Relaxed structures from a DFT study of Fe on Si's site at the Si core of the basal 90° Shockley partial in SiC (P63mc)

They can include metastable forms and reference structures, such as a clean host or a free molecule. Learned potentials proposed many of the starting structures, and made any amorphous part.

The defect in the dipole's cell (C448FeSi447, net moment 4 μB), relaxed in r2SCAN:
896
Lattice="19.5527 -20.1928 -1.5565 17.7566 20.1928 1.5522 0 0 12.3107" pbc="T T T"
Si 8.973 -2.385 -0.185
C 8.889 -5.502 -0.064
C 17.574 -17.964 -0.016
Si 19.367 -17.342 -0.01
C 19.454 -15.449 -0.011
Si 15.94 -14.791 -0.012
Si 21.242 -14.825 -0.012
C 15.972 -12.901 -0.012
C 21.283 -12.923 -0.014
Si 14.209 -12.268 -0.012
Si 19.512 -12.288 -0.012
Si 24.853 -12.313 -0.02
C 14.206 -10.395 -0.012
C 19.521 -10.396 -0.012
C 24.865 -10.402 -0.015
Si 12.43 -9.786 -0.015
Si 17.743 -9.764 -0.011
Si 23.083 -9.759 -0.012
Si 28.432 -9.764 -0.017
C 12.412 -7.913 -0.019
C 17.721 -7.871 -0.01
C 23.074 -7.849 -0.009
C 28.44 -7.835 -0.01
Si 8.883 -7.351 -0.036
Si 14.171 -7.28 -0.012
Si 19.49 -7.242 -0.009
Si 24.857 -7.204 -0.009
Si 30.231 -7.205 -0.018
C 14.13 -5.403 -0.008
C 19.437 -5.351 -0.006
C 24.828 -5.294 -0.003
C 30.254 -5.287 -0.022
Si 10.644 -4.885 -0.019
Si 5.407 -4.812 -0.022
Si 15.875 -4.747 -0.005
Si 21.202 -4.709 -0.007
Si 32.073 -4.685 -0.013
Si 26.617 -4.628 0.024
C 10.652 -3.054 -0.009
C 5.488 -2.926 -0.019
C 15.775 -2.856 0.003
C 21.09 -2.813 -0.007
C 32.148 -2.778 -0.018
Si 13.99 -2.253 0.004
Si 3.787 -2.238 0.01
Si 19.27 -2.2 -0.002
Si 24.669 -2.133 0.015
Si 30.353 -2.104 -0.031
C 13.787 -0.365 0.029
C 19.065 -0.314 0.002
C 24.329 -0.257 -0.019
C 36.003 -0.303 -0.006
C 26.564 -2.699 0.079
C 4.052 -0.346 0.07
Si 5.93 0.243 0.122
Si 11.993 0.229 0.072
Fe 27.304 0.502 0.26
Si 9.406 0.204 1.202
C 8.071 -3.027 1.362
C 8.969 2.095 1.413
C 20.229 -17.98 1.531
C 22.119 -15.467 1.528
C 16.806 -15.431 1.526
Si 23.919 -14.853 1.521
Si 18.584 -14.808 1.526
C 13.328 -12.876 1.527
C 18.623 -12.912 1.526
C 23.953 -12.941 1.521
Si 16.858 -12.279 1.526
Si 22.178 -12.298 1.525
C 11.55 -10.406 1.525
C 16.86 -10.395 1.526
C 22.19 -10.397 1.527
C 27.539 -10.412 1.522
Si 9.773 -9.805 1.522
Si 15.085 -9.772 1.527
Si 20.408 -9.763 1.528
Si 25.76 -9.759 1.525
C 9.765 -7.94 1.51
C 15.063 -7.89 1.526
C 20.39 -7.863 1.53
C 25.76 -7.837 1.53
Si 11.529 -7.322 1.525
Si 16.824 -7.255 1.529
Si 22.167 -7.229 1.53
Si 27.546 -7.192 1.533
C 6.255 -5.455 1.515
C 11.509 -5.461 1.529
C 16.773 -5.37 1.533
C 22.118 -5.334 1.533
C 27.55 -5.273 1.545
Si 8.028 -4.876 1.456
Si 13.242 -4.785 1.53
Si 18.527 -4.726 1.533
Si 23.892 -4.683 1.534
Si 29.373 -4.651 1.53
C 2.885 -2.871 1.54
C 13.168 -2.894 1.542
C 18.415 -2.833 1.537
C 23.781 -2.786 1.537
C 29.429 -2.748 1.528
Si 6.371 -2.358 1.526
Si 11.396 -2.31 1.526
Si 16.612 -2.216 1.543
Si 21.945 -2.182 1.535
Si 33.104 -2.17 1.525
C 1.341 -0.317 1.55
C 21.713 -0.296 1.533
C 33.344 -0.277 1.5
Si 19.905 0.327 1.542
Si 35.151 0.338 1.523
Si 29.856 0.434 1.513
Si 25.116 0.51 1.474
C 19.737 2.219 1.544
Si 5.181 2.795 1.544
Si 10.754 2.757 1.515
Si 16.159 2.821 1.547
Si 21.481 2.865 1.543
Si 31.853 2.903 1.541
C 5.248 4.696 1.535
C 10.69 4.659 1.531
C 16.071 4.712 1.543
C 21.403 4.747 1.546
C 31.922 4.788 1.541
Si 7.057 5.306 1.508
Si 12.471 5.315 1.539
Si 17.842 5.355 1.543
Si 23.155 5.399 1.55
Si 28.431 5.464 1.544
C 7.078 7.227 1.526
C 12.445 7.226 1.54
C 17.8 7.25 1.543
C 23.123 7.279 1.546
C 28.428 7.328 1.542
Si 10.655 7.853 1.537
Si 16.014 7.87 1.543
Si 21.345 7.886 1.544
Si 26.653 7.918 1.546
C 10.658 9.771 1.541
C 16.007 9.765 1.543
C 21.33 9.764 1.542
C 26.644 9.779 1.537
Si 14.229 10.403 1.543
Si 19.559 10.396 1.543
Si 24.868 10.384 1.539
C 14.25 12.31 1.546
C 19.571 12.287 1.544
C 24.865 12.252 1.534
Si 16.038 12.931 1.546
Si 21.346 12.899 1.541
C 16.092 14.825 1.548
C 21.387 14.781 1.542
Si 17.888 15.45 1.548
Si 27.619 -2.098 1.615
C 11.156 -0.42 1.593
C 16.397 -0.331 1.56
Si 3.149 0.302 1.567
Si 14.574 0.285 1.584
C 3.352 2.193 1.55
C 14.386 2.178 1.551
C 24.959 2.348 1.558
C 30.073 2.313 1.553
Si 26.707 2.972 1.59
C 26.672 4.841 1.574
C 17.999 17.347 1.555
Si 16.249 17.996 1.551
C 6.744 -0.523 1.758
C 28.018 -0.265 1.858
C 8.277 -0.526 2.471
Si 8.807 -2.357 2.905
Si 8.882 -7.338 3.045
C 8.877 -5.478 3.019
Si 10.617 -4.83 3.049
C 24.417 -0.251 3.025
C 30.767 -0.234 2.999
Si 32.534 0.368 3.041
Si 7.942 2.718 2.971
C 7.955 4.64 3.026
C 17.571 -17.963 3.062
Si 19.364 -17.341 3.067
C 19.452 -15.448 3.066
Si 15.951 -14.778 3.066
Si 21.24 -14.824 3.065
C 15.978 -12.894 3.066
C 21.282 -12.922 3.064
Si 14.21 -12.273 3.067
Si 19.511 -12.288 3.066
Si 24.855 -12.315 3.057
C 14.208 -10.4 3.066
C 19.52 -10.396 3.067
C 24.866 -10.403 3.063
Si 12.433 -9.791 3.063
Si 17.742 -9.766 3.067
Si 23.083 -9.76 3.066
Si 28.432 -9.763 3.063
C 12.418 -7.923 3.059
C 17.72 -7.873 3.068
C 23.074 -7.85 3.069
C 28.44 -7.834 3.072
Si 14.173 -7.281 3.063
Si 19.489 -7.242 3.069
Si 24.856 -7.207 3.069
Si 30.231 -7.205 3.073
C 14.133 -5.404 3.065
C 19.435 -5.353 3.072
C 24.826 -5.298 3.071
C 30.255 -5.285 3.08
Si 5.407 -4.818 3.064
Si 15.874 -4.745 3.072
Si 21.2 -4.711 3.072
Si 32.079 -4.691 3.072
Si 26.614 -4.633 3.078
C 5.494 -2.94 3.072
C 10.575 -2.935 3.057
C 15.772 -2.852 3.079
C 21.083 -2.817 3.073
C 32.164 -2.794 3.075
C 26.552 -2.708 3.088
Si 3.782 -2.248 3.08
Si 13.981 -2.247 3.086
Si 19.266 -2.2 3.076
Si 24.678 -2.14 3.056
Si 30.387 -2.104 3.063
C 3.97 -0.35 3.109
C 13.702 -0.365 3.141
C 19.055 -0.316 3.074
C 35.994 -0.301 3.072
Si 5.764 0.24 3.146
Si 0.499 0.321 3.091
Si 17.253 0.311 3.087
Si 22.554 0.359 3.058
C 6.068 2.13 3.067
C 11.665 2.12 3.086
C 17.077 2.204 3.083
C 22.369 2.244 3.083
C 32.703 2.26 3.072
Si 2.485 2.829 3.091
Si 13.456 2.782 3.09
Si 18.832 2.843 3.08
Si 24.091 2.918 3.107
Si 34.481 2.872 3.074
Si 29.281 3.011 3.099
C 13.38 4.681 3.081
C 18.746 4.729 3.081
C 24.041 4.79 3.096
C 29.303 4.861 3.083
Si 9.76 5.278 3.065
Si 15.16 5.335 3.083
Si 20.505 5.373 3.082
Si 25.791 5.444 3.102
Si 31.073 5.443 3.081
C 9.759 7.207 3.075
C 15.124 7.239 3.082
C 20.465 7.261 3.082
C 25.772 7.312 3.089
Si 7.978 7.861 3.069
Si 13.334 7.86 3.081
Si 18.685 7.878 3.081
Si 23.997 7.903 3.084
Si 29.312 7.923 3.081
C 13.332 9.767 3.082
C 18.673 9.765 3.081
C 23.984 9.77 3.079
Si 11.553 10.419 3.08
Si 16.899 10.399 3.082
Si 22.212 10.39 3.08
C 11.566 12.344 3.084
C 16.918 12.298 3.083
C 22.216 12.27 3.079
Si 18.698 12.918 3.083
Si 23.99 12.869 3.073
Si 13.364 12.953 3.083
C 18.751 14.808 3.086
C 13.405 14.855 3.084
Si 20.536 15.427 3.084
Si 15.216 15.469 3.086
C 15.318 17.369 3.087
Si 18.907 17.979 3.094
Si 11.823 0.22 3.188
C 27.541 2.382 3.165
Si 27.865 0.573 3.52
Si 8.339 0.213 4.293
C 8.056 -3.006 4.496
Si 29.967 0.548 4.495
C 8.796 2.081 4.502
C 20.228 -17.979 4.605
Si 22.035 -17.36 4.609
C 22.118 -15.465 4.603
C 16.805 -15.432 4.605
Si 23.919 -14.851 4.596
Si 18.584 -14.809 4.606
C 13.324 -12.885 4.606
C 18.623 -12.912 4.605
C 23.953 -12.941 4.596
Si 16.858 -12.279 4.606
Si 22.178 -12.297 4.602
C 11.551 -10.406 4.602
C 16.86 -10.395 4.606
C 22.19 -10.397 4.604
C 27.539 -10.413 4.598
Si 9.774 -9.805 4.597
Si 15.085 -9.771 4.604
Si 20.409 -9.762 4.605
Si 25.76 -9.758 4.603
C 9.766 -7.942 4.583
C 15.062 -7.888 4.604
C 20.392 -7.861 4.608
C 25.759 -7.835 4.608
Si 11.528 -7.32 4.589
Si 16.824 -7.254 4.607
Si 22.168 -7.227 4.608
Si 27.543 -7.184 4.612
C 6.256 -5.461 4.596
C 11.507 -5.455 4.582
C 16.772 -5.369 4.61
C 22.123 -5.329 4.611
C 27.532 -5.251 4.625
Si 8.02 -4.867 4.556
Si 13.248 -4.796 4.604
Si 18.526 -4.726 4.611
Si 23.9 -4.677 4.611
Si 29.334 -4.606 4.608
C 2.887 -2.865 4.62
C 13.183 -2.916 4.614
C 18.413 -2.833 4.615
C 23.804 -2.773 4.608
C 29.328 -2.63 4.605
Si 11.415 -2.363 4.627
Si 6.375 -2.299 4.608
Si 16.613 -2.216 4.618
Si 21.949 -2.177 4.609
Si 33.117 -2.172 4.604
C 1.355 -0.317 4.639
C 16.41 -0.33 4.625
C 21.698 -0.295 4.587
C 33.344 -0.279 4.595
Si 14.599 0.287 4.641
Si 19.895 0.327 4.605
Si 35.149 0.339 4.61
Si 25.114 0.384 4.625
C 3.366 2.187 4.633
C 14.402 2.181 4.624
C 19.727 2.219 4.618
C 24.964 2.282 4.641
C 30.147 2.398 4.624
Si 10.685 2.684 4.599
Si 5.201 2.781 4.627
Si 16.166 2.825 4.622
Si 21.469 2.864 4.619
Si 31.895 2.943 4.618
C 10.656 4.619 4.61
C 5.256 4.686 4.615
C 16.076 4.714 4.62
C 21.398 4.749 4.62
C 26.664 4.84 4.649
C 31.943 4.814 4.618
Si 7.064 5.292 4.587
Si 12.454 5.295 4.617
Si 17.844 5.356 4.62
Si 23.146 5.412 4.624
Si 28.428 5.454 4.631
C 7.08 7.219 4.604
C 12.437 7.215 4.618
C 17.802 7.251 4.62
C 23.118 7.287 4.621
C 28.427 7.322 4.622
Si 10.653 7.853 4.614
Si 16.016 7.87 4.62
Si 21.342 7.889 4.621
Si 26.652 7.917 4.624
C 10.658 9.771 4.618
C 16.007 9.766 4.62
C 21.328 9.766 4.619
C 26.644 9.777 4.615
Si 14.23 10.405 4.62
Si 19.557 10.396 4.621
Si 24.869 10.386 4.616
C 14.249 12.313 4.621
C 19.57 12.286 4.621
C 24.866 12.256 4.611
Si 16.038 12.932 4.622
Si 21.345 12.898 4.619
C 16.091 14.826 4.623
C 21.386 14.779 4.621
Si 17.888 15.452 4.625
C 17.998 17.35 4.631
Si 16.246 17.996 4.627
Si 27.372 -2.07 4.674
C 6.593 -0.403 4.687
Si 3.176 0.297 4.666
Si 26.673 2.982 4.679
C 11.027 -0.533 4.837
C 26.873 -0.24 4.832
C 9.483 -0.554 5.513
Si 8.974 -2.385 5.97
C 17.578 -17.964 6.14
Si 19.369 -17.342 6.145
C 19.455 -15.449 6.144
Si 15.94 -14.792 6.143
Si 21.243 -14.825 6.143
C 15.971 -12.902 6.143
C 21.284 -12.922 6.142
Si 14.207 -12.271 6.142
Si 19.513 -12.288 6.143
Si 24.853 -12.313 6.135
C 14.205 -10.398 6.142
C 19.521 -10.396 6.144
C 24.865 -10.402 6.141
Si 12.43 -9.786 6.14
Si 17.743 -9.764 6.144
Si 23.083 -9.759 6.143
Si 28.433 -9.765 6.138
C 12.412 -7.912 6.136
C 17.72 -7.871 6.145
C 23.074 -7.848 6.147
C 28.442 -7.838 6.144
Si 8.882 -7.351 6.12
Si 14.171 -7.279 6.143
Si 19.489 -7.241 6.147
Si 24.857 -7.204 6.148
Si 30.233 -7.208 6.136
C 8.889 -5.502 6.092
C 14.13 -5.403 6.147
C 19.435 -5.351 6.149
C 30.258 -5.291 6.131
Si 10.644 -4.885 6.136
Si 5.407 -4.812 6.134
Si 21.2 -4.708 6.149
Si 32.078 -4.69 6.142
C 10.653 -3.054 6.147
C 5.488 -2.925 6.136
C 21.085 -2.812 6.149
C 32.16 -2.785 6.136
Si 30.373 -2.109 6.124
C 24.229 -0.265 6.12
C 36.001 -0.302 6.146
C 30.658 -0.218 6.08
Si 22.489 0.35 6.14
Si 32.499 0.373 6.123
C 11.692 2.121 6.142
Si 7.953 2.722 6.09
C 7.958 4.644 6.125
Si 9.76 5.281 6.144
Si 7.978 7.86 6.146
C 24.827 -5.292 6.154
Si 15.875 -4.746 6.15
Si 26.617 -4.627 6.185
C 15.776 -2.855 6.158
C 26.56 -2.694 6.244
Si 13.99 -2.253 6.16
Si 3.787 -2.238 6.165
Si 19.267 -2.198 6.153
Si 24.641 -2.122 6.175
C 13.789 -0.365 6.184
C 4.051 -0.346 6.226
C 19.058 -0.312 6.156
Si 11.993 0.229 6.227
Si 0.492 0.323 6.165
Si 17.245 0.311 6.168
C 6.098 2.139 6.183
C 17.073 2.204 6.164
C 22.348 2.245 6.155
C 32.702 2.259 6.153
C 27.515 2.356 6.226
Si 13.469 2.794 6.154
Si 18.83 2.841 6.161
Si 24.067 2.936 6.159
Si 34.482 2.87 6.157
Si 29.27 2.952 6.175
C 13.385 4.688 6.156
C 18.745 4.728 6.16
C 24.03 4.804 6.158
C 29.294 4.825 6.167
Si 15.163 5.338 6.157
Si 20.505 5.372 6.161
Si 25.784 5.449 6.179
Si 31.065 5.429 6.158
C 9.76 7.209 6.151
C 15.126 7.24 6.158
C 20.466 7.261 6.16
C 25.77 7.315 6.165
Si 13.336 7.859 6.156
Si 18.685 7.878 6.16
Si 23.995 7.904 6.161
Si 29.312 7.925 6.158
C 13.334 9.765 6.157
C 18.672 9.765 6.16
C 23.983 9.771 6.156
Si 11.555 10.414 6.157
Si 16.898 10.399 6.16
Si 22.211 10.39 6.158
C 11.573 12.332 6.16
C 16.917 12.298 6.161
C 22.216 12.27 6.157
Si 13.367 12.95 6.161
Si 18.698 12.919 6.16
Si 23.99 12.866 6.152
C 13.413 14.85 6.163
C 18.75 14.81 6.163
Si 20.537 15.43 6.162
Si 15.22 15.468 6.164
C 15.326 17.366 6.166
Si 18.909 17.98 6.173
Si 5.93 0.243 6.277
Si 27.165 0.54 6.537
Si 9.407 0.204 7.357
C 8.07 -3.027 7.517
Si 8.028 -4.876 7.612
Si 25.074 0.535 7.575
C 8.969 2.095 7.568
C 20.229 -17.98 7.688
C 22.119 -15.467 7.684
C 16.807 -15.431 7.68
Si 23.919 -14.853 7.676
Si 18.585 -14.808 7.681
C 13.327 -12.877 7.682
C 18.624 -12.912 7.681
C 23.953 -12.942 7.676
Si 16.858 -12.279 7.681
Si 22.178 -12.297 7.68
C 11.55 -10.405 7.68
C 16.86 -10.396 7.681
C 22.19 -10.397 7.682
C 27.54 -10.412 7.677
Si 9.773 -9.804 7.678
Si 15.085 -9.772 7.681
Si 20.408 -9.763 7.683
Si 25.76 -9.759 7.68
C 9.765 -7.939 7.666
C 15.063 -7.89 7.68
C 20.39 -7.863 7.685
C 25.761 -7.838 7.685
Si 11.529 -7.322 7.681
Si 16.825 -7.255 7.684
Si 22.166 -7.228 7.686
Si 27.549 -7.196 7.687
C 6.255 -5.455 7.67
C 11.509 -5.461 7.684
C 16.773 -5.369 7.688
C 22.117 -5.333 7.688
C 27.557 -5.281 7.696
Si 13.242 -4.785 7.685
Si 18.527 -4.725 7.689
Si 23.89 -4.68 7.691
Si 29.383 -4.661 7.685
C 2.885 -2.871 7.696
C 13.168 -2.894 7.698
C 18.415 -2.831 7.694
C 23.772 -2.786 7.696
C 29.454 -2.764 7.684
Si 6.371 -2.358 7.681
Si 11.396 -2.31 7.682
Si 16.613 -2.216 7.7
Si 21.939 -2.176 7.693
Si 33.112 -2.173 7.681
C 11.157 -0.42 7.748
C 1.338 -0.317 7.705
C 16.399 -0.33 7.718
C 21.688 -0.294 7.692
C 33.355 -0.28 7.658
Si 3.148 0.302 7.722
Si 14.575 0.285 7.741
Si 19.896 0.328 7.7
Si 35.156 0.337 7.68
Si 29.934 0.395 7.671
C 3.351 2.193 7.705
C 14.387 2.178 7.707
C 19.729 2.22 7.7
C 30.087 2.29 7.708
C 24.912 2.39 7.708
Si 5.181 2.795 7.699
Si 10.755 2.757 7.671
Si 16.159 2.821 7.703
Si 21.472 2.865 7.699
Si 31.86 2.897 7.696
C 5.248 4.696 7.69
C 10.69 4.659 7.686
C 16.072 4.712 7.699
C 21.399 4.749 7.701
C 31.923 4.783 7.696
C 26.665 4.854 7.724
Si 7.056 5.306 7.663
Si 12.472 5.315 7.695
Si 17.843 5.354 7.699
Si 23.149 5.406 7.706
Si 28.427 5.464 7.701
C 7.078 7.227 7.681
C 12.445 7.226 7.696
C 17.801 7.25 7.699
C 23.12 7.284 7.701
C 28.427 7.328 7.696
Si 10.656 7.852 7.692
Si 16.015 7.87 7.698
Si 21.343 7.888 7.699
Si 26.652 7.921 7.701
C 10.659 9.77 7.696
C 16.007 9.765 7.698
C 21.329 9.765 7.697
C 26.644 9.781 7.692
Si 14.229 10.402 7.698
Si 19.558 10.396 7.698
Si 24.867 10.385 7.694
C 14.25 12.309 7.7
C 19.57 12.287 7.699
C 24.865 12.252 7.69
Si 16.038 12.93 7.7
Si 21.346 12.899 7.697
C 16.092 14.825 7.702
C 21.387 14.781 7.697
Si 17.888 15.45 7.703
C 17.999 17.347 7.709
Si 16.249 17.995 7.705
Si 27.661 -2.101 7.753
Si 26.663 2.999 7.752
C 6.744 -0.523 7.913
C 28.176 -0.246 7.858
C 8.276 -0.526 8.626
Si 8.807 -2.357 9.06
Si 7.942 2.718 9.127
C 17.571 -17.963 9.221
Si 19.364 -17.341 9.224
C 19.451 -15.448 9.221
Si 15.951 -14.779 9.22
Si 21.24 -14.824 9.221
C 15.979 -12.894 9.221
C 21.282 -12.922 9.219
Si 14.211 -12.27 9.221
Si 19.511 -12.288 9.221
Si 24.855 -12.315 9.213
C 14.208 -10.398 9.22
C 19.52 -10.396 9.222
C 24.866 -10.403 9.219
Si 12.433 -9.791 9.219
Si 17.742 -9.765 9.222
Si 23.084 -9.76 9.221
Si 28.433 -9.764 9.219
C 12.418 -7.923 9.214
C 17.72 -7.873 9.223
C 23.074 -7.85 9.223
C 28.442 -7.837 9.227
Si 8.882 -7.338 9.2
Si 14.173 -7.281 9.218
Si 19.489 -7.242 9.224
Si 24.857 -7.206 9.224
Si 30.233 -7.209 9.229
C 8.877 -5.478 9.175
C 14.133 -5.404 9.22
C 19.435 -5.352 9.228
C 24.828 -5.298 9.225
C 30.26 -5.293 9.237
Si 5.407 -4.818 9.22
Si 10.617 -4.83 9.205
Si 15.874 -4.745 9.227
Si 21.2 -4.709 9.228
Si 32.084 -4.696 9.228
Si 26.619 -4.636 9.22
C 5.493 -2.94 9.228
C 10.575 -2.935 9.212
C 15.772 -2.852 9.235
C 21.084 -2.815 9.233
C 32.177 -2.801 9.232
C 26.568 -2.72 9.212
Si 3.782 -2.248 9.235
Si 13.981 -2.246 9.242
Si 19.268 -2.2 9.235
Si 24.686 -2.121 9.201
Si 30.406 -2.113 9.224
C 19.059 -0.315 9.239
C 35.994 -0.301 9.231
C 24.388 -0.238 9.161
C 30.806 -0.246 9.176
Si 0.499 0.321 9.249
Si 17.255 0.312 9.247
Si 22.557 0.359 9.207
Si 32.554 0.364 9.21
C 6.068 2.13 9.222
C 11.665 2.12 9.242
C 17.077 2.204 9.241
C 22.359 2.246 9.239
C 32.71 2.258 9.23
Si 2.485 2.829 9.247
Si 13.457 2.782 9.246
Si 18.833 2.842 9.239
Si 34.484 2.872 9.23
Si 29.278 3.003 9.241
C 7.955 4.64 9.181
C 13.38 4.681 9.236
C 18.746 4.729 9.239
C 29.302 4.856 9.233
Si 9.76 5.278 9.22
Si 15.16 5.335 9.238
Si 20.506 5.373 9.24
Si 31.072 5.441 9.234
C 9.759 7.206 9.23
C 15.124 7.238 9.237
C 20.466 7.261 9.239
C 25.77 7.319 9.242
Si 7.978 7.86 9.224
Si 13.335 7.86 9.237
Si 18.686 7.878 9.238
Si 23.995 7.906 9.24
Si 29.312 7.925 9.235
C 13.333 9.767 9.237
C 18.673 9.765 9.237
C 23.982 9.772 9.235
Si 11.553 10.417 9.235
Si 16.899 10.399 9.237
Si 22.211 10.391 9.236
C 11.568 12.341 9.238
C 16.917 12.298 9.239
C 22.216 12.271 9.235
Si 18.698 12.918 9.239
Si 23.989 12.869 9.228
Si 13.365 12.951 9.238
C 18.75 14.808 9.241
C 13.409 14.851 9.239
Si 20.536 15.428 9.239
Si 15.218 15.468 9.241
C 15.324 17.366 9.242
Si 18.906 17.979 9.249
C 3.969 -0.35 9.264
C 13.703 -0.365 9.297
Si 5.764 0.24 9.301
Si 11.823 0.22 9.343
C 27.53 2.381 9.285
Si 24.076 2.933 9.257
C 24.033 4.804 9.254
Si 25.784 5.455 9.256
Si 27.857 0.559 9.546
Si 8.339 0.213 10.448
Si 29.947 0.552 10.634
C 9.765 -7.942 10.739
Si 11.528 -7.32 10.744
C 11.507 -5.455 10.737
Si 8.02 -4.867 10.711
C 8.056 -3.006 10.651
Si 25.153 0.39 10.738
C 8.796 2.081 10.658
Si 7.064 5.292 10.743
C 20.227 -17.979 10.761
Si 22.035 -17.36 10.765
C 22.118 -15.465 10.758
C 16.803 -15.432 10.76
Si 23.919 -14.851 10.751
Si 18.583 -14.809 10.761
C 13.329 -12.876 10.76
C 18.623 -12.913 10.76
C 23.953 -12.941 10.752
Si 16.858 -12.279 10.761
Si 22.178 -12.297 10.757
C 11.551 -10.405 10.758
C 16.86 -10.395 10.761
C 22.19 -10.397 10.76
C 27.539 -10.413 10.754
Si 9.774 -9.805 10.753
Si 15.085 -9.771 10.76
Si 20.409 -9.762 10.761
Si 25.76 -9.758 10.758
C 15.062 -7.887 10.759
C 20.393 -7.861 10.763
C 25.759 -7.836 10.763
Si 16.824 -7.254 10.762
Si 22.17 -7.226 10.763
Si 27.543 -7.184 10.766
C 6.256 -5.461 10.752
C 16.772 -5.369 10.765
C 22.126 -5.327 10.765
C 27.532 -5.254 10.775
Si 13.248 -4.796 10.759
Si 18.527 -4.726 10.767
Si 23.905 -4.673 10.763
Si 29.335 -4.608 10.76
C 2.887 -2.865 10.776
C 13.182 -2.916 10.769
C 18.413 -2.834 10.772
C 23.817 -2.767 10.761
C 29.33 -2.636 10.752
Si 11.415 -2.363 10.782
Si 6.375 -2.299 10.764
Si 16.614 -2.217 10.775
Si 21.961 -2.177 10.765
Si 33.118 -2.172 10.764
Si 27.371 -2.076 10.799
C 6.592 -0.403 10.843
C 1.355 -0.317 10.796
C 16.411 -0.331 10.783
C 21.727 -0.294 10.756
C 26.86 -0.29 10.79
C 33.347 -0.279 10.766
Si 3.176 0.297 10.822
Si 14.599 0.287 10.798
Si 19.91 0.328 10.77
Si 35.15 0.339 10.774
C 3.366 2.187 10.789
C 14.402 2.18 10.78
C 19.732 2.219 10.778
C 24.972 2.287 10.778
C 30.141 2.399 10.77
Si 10.685 2.684 10.754
Si 5.201 2.781 10.783
Si 16.167 2.824 10.778
Si 21.475 2.863 10.778
Si 31.89 2.942 10.768
Si 26.684 2.986 10.817
C 10.656 4.619 10.765
C 5.256 4.685 10.77
C 16.076 4.714 10.776
C 21.401 4.748 10.78
C 26.665 4.85 10.789
C 31.943 4.815 10.771
Si 12.454 5.295 10.772
Si 17.844 5.356 10.777
Si 23.149 5.412 10.786
Si 28.429 5.459 10.781
C 7.08 7.219 10.759
C 12.437 7.215 10.773
C 17.802 7.251 10.776
C 23.119 7.287 10.781
C 28.428 7.326 10.775
Si 10.653 7.853 10.769
Si 16.016 7.87 10.775
Si 21.343 7.889 10.778
Si 26.653 7.918 10.779
C 10.658 9.771 10.773
C 16.008 9.765 10.776
C 21.328 9.766 10.775
C 26.644 9.778 10.77
Si 14.23 10.405 10.776
Si 19.558 10.396 10.776
Si 24.869 10.386 10.772
C 14.249 12.312 10.777
C 19.57 12.286 10.777
C 24.866 12.256 10.767
Si 16.038 12.931 10.778
Si 21.345 12.898 10.775
C 16.092 14.826 10.78
C 21.386 14.779 10.776
Si 17.888 15.452 10.781
C 17.999 17.35 10.787
Si 16.247 17.995 10.784
C 11.026 -0.533 10.992
C 9.483 -0.554 11.668
C 30.608 -0.208 12.245
Si 7.953 2.722 12.245
Si 0.493 0.323 12.322
Si 17.248 0.311 12.324
Si 22.534 0.355 12.305
Si 32.477 0.376 12.284
C 6.098 2.139 12.338
C 11.692 2.121 12.298
C 17.075 2.203 12.32
C 22.37 2.244 12.315
C 32.691 2.261 12.309
Si 13.469 2.794 12.309
Si 18.833 2.84 12.317
Si 24.096 2.919 12.307
Si 34.476 2.87 12.312
Si 29.272 2.983 12.318
C 7.958 4.644 12.28
C 13.385 4.688 12.311
C 18.746 4.728 12.316
C 24.042 4.79 12.319
C 29.308 4.851 12.317
Si 9.76 5.281 12.3
Si 15.163 5.338 12.313
Si 20.506 5.371 12.317
Si 25.795 5.44 12.334
Si 31.072 5.441 12.311
C 9.76 7.209 12.307
C 15.125 7.24 12.313
C 20.466 7.26 12.316
C 25.773 7.309 12.321
Si 7.978 7.86 12.301
Si 13.335 7.859 12.311
Si 18.685 7.878 12.316
Si 23.998 7.902 12.318
Si 29.313 7.925 12.313
C 13.334 9.765 12.313
C 18.673 9.765 12.315
C 23.985 9.77 12.312
Si 11.555 10.414 12.313
Si 16.899 10.399 12.315
Si 22.212 10.39 12.313
C 11.573 12.331 12.318
C 16.917 12.298 12.317
C 22.216 12.27 12.312
Si 13.366 12.95 12.319
Si 18.698 12.919 12.316
Si 23.99 12.866 12.307
C 13.412 14.85 12.322
C 18.751 14.809 12.319
Si 20.537 15.43 12.318
Si 15.22 15.468 12.32
C 15.327 17.366 12.324
Si 18.909 17.98 12.329
C 27.538 2.438 12.352
